| crystal | space group | system | experiment | functional | remark | result |
|---|---|---|---|---|---|---|
| IrAl2O6 | P4_2/mnm, #136 | - | - | r²SCAN | - | atomic volume 9 Å³/atom |
| Ru3Ag2Te7 | Pmn2_1, #31 | gap: HSE06, wavelength: 438, period: 120, width: 36, height: 180 | - | Meep, on r2SCAN | - | WGP ER (λ = 438 nm) 60.3 dB; WGP transmittance at 438 nm 58 % |
| Be2Si2As3P | C2, #5 | - | - | phonons at Γ and the response to a field (r2SCAN) | - | ε_static as supplied to AMSET 10.4; effective polar-mode energy Epo 55 meV |
| Ti3C2N | Immm, #71 | - | - | r2SCAN with the coupling to phonons | - | linear specific heat coefficient γel (r2SCAN, incl. any SOC correction) 4.84 mJ/(mol K²) |
| BiAuCaSr | P4/nmm, #129 | - | - | r2SCANh | - | computed band gap Eg 0.8 eV |
| CuAg2AsS4 | C2, #5 | - | - | HSE06 | - | computed minimum direct band gap 1.48 eV; computed E_gap with SO coupling 1.47 eV; mass density 4.72 g/cm³; energy relative to competing phases 10 meV per atom |
| Pd2S | P4_2/nnm, #134 | - | - | r²SCAN | - | computed band gap Eg 0.0 eV |
| MoSc3O6 | R-3, #148 | - | - | r2SCAN+U | without LO-TO splitting | highest phonon wavenumber at q = 0 (without LO–TO splitting) 683 cm^-1 |
| Po3Se4 | P3_121, #152 | - | - | r2SCAN+rVV10 | - | mass density 7.47 g/cm³; energy relative to competing phases 9 meV per atom; atomisation energy per atom 2.65 eV atom⁻¹ |
| Li2Ni6RhH9 | P-31m | - | - | r²SCAN | - | minimum over directions of the r2SCAN phonon-limited resistivity ρ at 300 K 15.31 micro-ohm cm; resistivity anisotropy ρ_max/ρ_min (r2SCAN) 1.74; phonon contribution to the resistivity at 77 K (Ziman formula, r2SCAN meta-GGA) 1.60 micro-ohm cm; phonon-limited temperature coefficient of resistivity α (300 K) 0.545 % per K; Drude relaxation time at 300 K (r2SCAN) 18.9 fs; Drude plasma frequency calculated with r2SCAN 3.81 eV |
| TaNaO3 | R-3c, #167 | (10-14) surface plane | - | r²SCAN | - | γ_surf 1.2 J/m² |
| BeB2CN4 | Pmn2_1, #31 | temperature: 900 | - | HSE06 | - | lattice part of the thermal conductivity parallel to c at 900 K (Boltzmann transport theory, HSE06 hybrid DFT) 115.49 W/m·K |
| Tm5S7 | C2/m | - | - | r2SCAN+rVV10 | - | mass density 6.36 g/cm³; energy relative to competing phases 9 meV per atom; N(EF) 0.22 per eV per atom |
| ThFe4Sb12 | Im-3 | (310) surface, no spin | - | r²SCAN | may be polar | γ_surf 1.1 J/m² |
| In2Te3 | Cm, #8 | - | In2Te3 (F-43m): smallest direct gap = 1.14 eV (298 K); In2Te3 (sphalerite, high-temperature, F-43m): band gap = 1.0 eV (298 K, approximate) | r2SCAN+rVV10 | - | computed minimum direct band gap 0.60 eV; computed E_gap with SO coupling 0.14 eV |
| IrScAg2O4 | P-31m, #162 | - | - | HSE06 | - | atomic volume 13 Å³/atom |
| ScMgNaTeSe2 | R3m, #160 | - | - | r2SCAN with spin-orbit coupling | - | Rashba character of the spin texture around the conduction band minimum in r²SCAN 39 %; single-axis share of the spin texture at the conduction band minimum in r²SCAN 98 %; overall single-axis fraction of the CBM spin texture (r2SCAN) 50 %; ΔE_valley (VBM, r2SCAN) 0.000 meV |
| In2Ag3Sc | P6_3/mmc, #194 | - | - | r²SCAN | - | atomic volume 20 Å³/atom |
| Al2Ba3O5Te | P2_13, #198 | - | - | r²SCAN | - | computed minimum direct band gap 2.17 eV |
| Al5Zn12Na2 | R-3m, #166 | - | - | r²SCAN | - | net spin moment 0.0 Bohr magnetons per atom |
| Ti9O2N4 | P-3c1, #165 | - | - | r²SCAN | - | heat of formation -1.8 eV atom⁻¹ |
| FeMnMo2B3 | Cmcm, #63 | - | - | r²SCAN | - | mass density 7.98 g/cm³; energy relative to competing phases 54 meV per atom; atomisation energy per atom 5.79 eV atom⁻¹; N(EF) 0.33 per eV per atom |
| Ta3NbC4 | Pm-3m | (100) surface | - | r²SCAN | - | γ_surf 1.6 J/m² |
| RuSr3O5 | P4/mbm, #127 | - | - | r²SCAN | - | modulus of rigidity 64 GPa; Young's modulus E 165 GPa |
| CoTiLiSi | F-43m, #216 | - | - | r²SCAN | - | net spin moment 0.0 Bohr magnetons per atom |
| CoLaGe | P4/nmm, #129 | - | - | r²SCAN | - | computed band gap Eg 0.0 eV |
| In2Te | P-3m1 | - | In2Te (phase not stated): density = 6.47 g/cm³ | r2SCAN+rVV10 | - | mass density 6.56 g/cm³; energy relative to competing phases 24 meV per atom; atomisation energy per atom 2.87 eV atom⁻¹; N(EF) 0.32 per eV per atom |
| YZr2TaO8 | P2/c | - | - | r²SCAN | - | modulus of rigidity 79 GPa; Young's modulus E 205 GPa |
| MnSiB | I4mm, #107 | - | - | r²SCAN | - | computed band gap Eg 0.5 eV |
| ReTeS | F-43m, #216 | temperature: 300 | - | PBEsol | - | κ_lat,c (300 K, BTE, PBEsol) 11.36 W/m·K |
| SnAu2Sb | P4/mmm, #123 | - | - | r²SCAN | - | root mean square Fermi velocity 13.38 10⁵ m/s; ωp,a 9.52 eV; ħω_p,b 9.52 eV; c-axis plasma frequency 9.12 eV |
| Ta4In2O11 | R-3c, #167 | - | - | r2SCAN with the gap of HSE06, with independent particles | - | thin-film extinction coefficient (k) at λ = 532 nm 0.05; index of refraction of the film at 532 nm 2.99 |